DFT results

According to r²SCAN, Ta4FeGa (P4/mmm) has a V/N of 16 Å³ per atom.